According to r²SCAN on HSE06 geometries, a sodium dopant on a gallium site in gallium mononitride (charge -1, spin 1/2, about Cs symmetry, nucleus: Ga with 4 N at 1.94 to 1.96 Å, 3.44 Å from the atom with the most spin, mean of 2 alike) has a ⁶⁹Ga quadrupole coupling constant of 3.99 MHz and a Voronoi atomic spin population ρ of -0.001 electrons.